Simulation summary

amorphous HfO2 with 6.7 × 10¹⁴ OH cm⁻² originally, after conversion of 3.3 × 10¹⁴ cm⁻² of them to F, reaction OH(surface) + HF(g) → F(surface) + H2O(g), 1.20 nm² cell; RPBE//r2SCAN+rVV10 (remark: not checked against measurements; a rebuilt layer, which a real surface needn't reach; one patch of a glass that a learned potential made); mean energy change of the reaction on going from zero to this coverage -0.62 eV; interval-averaged reaction energy (coverage from 1.7/nm² to the current coverage) -0.55 eV
AlN(0001) with three NH2 and one NH3 per four surface Al atoms, reaction N-H* + Ru(cymene)(chd) → N-Ru(chd)(cymene·H)* (Ru(cymene)(chd) = (1,3-cyclohexadiene)(p-cymene)ruthenium), 1.00 nm² cell, gas at 10 Pa; transition-state theory on r2SCAN+rVV10 (remark: this method missed its lab check on sticking probabilities; a lower path may exist; crowded by its periodic images; the path runs on past a lower product; the polar slab has an unscreened field; the product can fall back, so it assumes a further step that takes 1 s; with estimated vibrations); log10(net TOF / s⁻¹) at 150 °C, without competing reactions -32.9; log10(net TOF / s⁻¹) at 250 °C, without competing reactions -29.6; log10(net TOF / s⁻¹) at 350 °C, without competing reactions -27.3; log10(net TOF / s⁻¹) at 450 °C, without competing reactions -25.7
dissociation of adsorbed CH3CH(CH3)CH3 into adsorbed CH3CH(CH2)CH3 and H on the Al/Sc-terminated Al3Sc(111) surface; RPBE//rev-vdW-DF2 (remark: not checked against measurements); reaction energy for separately adsorbed reactants and products 0.56 eV
bare Cu(111) against ZrO2(-111) (monoclinic, hydroxylated, 4.5 bridging OH per nm²), initial uptake of dichlorobis(cyclopentadienyl)hafnium with no inhibitor, precursor at 10 Pa; transition-state theory on rev-vdW-DF2//r2SCAN+rVV10 (no better than guessing on published processes) (remark: this method missed its lab check on sticking probabilities; first steps on ideal surfaces, not a film's selectivity; the limits are for a further step that takes 1 s or no time; this approach missed its lab check on selectivity; uptake on Cu(111) may be too high); minimum log10 ratio of the uptake rate on Cu(111) to that on ZrO2 at 150 °C -9.6; minimum log10 ratio of the uptake rate on Cu(111) to that on ZrO2 at 250 °C -10.7; minimum log10 ratio of the uptake rate on Cu(111) to that on ZrO2 at 350 °C -9.8; upper estimate of log10 of the uptake rate on Cu(111) relative to ZrO2 at 150 °C -2.7; upper estimate of log10 of the uptake rate on Cu(111) relative to ZrO2 at 250 °C 0.3; upper estimate of log10 of the uptake rate on Cu(111) relative to ZrO2 at 350 °C 1.1
pristine β-Si3N4(0001), etch step CHF3(g) → CHF (on 1 N) + 2 F (each on 1 Si), with the surface's Si-N parted (CHF3 breaking its C-F bond), 1.50 nm² cell; rev-vdW-DF2//r2SCAN+rVV10 (remark: not checked against measurements; the surface is metastable, as it has a lower form); reaction energy from separated reactants to product -5.39 eV
GaN (P63mc) with O on 2.08% of the N sites (9.2×10²⁰ cm⁻³), periodic array of neutral dopants, at the undoped r2SCAN lattice, no spin-orbit coupling; r2SCAN (remark: not checked against measurements); Fermi level position with respect to the conduction band edge (EF − Ec) 1.139 eV
amorphous In-Ga-Zn-O (In:Ga:Zn = 2:1:1), Zn atom (neighbours O at 1.93, 1.96, 2.02 and 2.19 Å; nearest metal In at 2.96 Å; 2.16 Å from the defect) at an O vacancy (charge +1; the missing O was bonded to 3 In and 1 Zn; nearest metals In at 2.1 Å, Zn at 2.2 Å, In at 2.2 Å, In at 2.6 Å and Ga at 3.3 Å); LAK on r2SCAN geometries (remark: not checked against measurements; a learned potential made the glass; it may ionize in a larger cell; the isotropic part lacks core polarization; this form is never the stable one in HSE06); a_iso(⁶⁷Zn) 35.2 MHz; principal ⁶⁷Zn hyperfine coupling constant of smallest magnitude 33.3 MHz; ⁶⁷Zn hyperfine principal value (intermediate in magnitude) 33.7 MHz; ⁶⁷Zn hyperfine coupling Azz (largest-magnitude principal value) 38.6 MHz
InP (F-43m), intrinsic stacking fault on (111), with 10×10²⁰ free electrons per cm³; r2SCAN (remark: not checked against measurements); planar fault energy 21.7 mJ/m²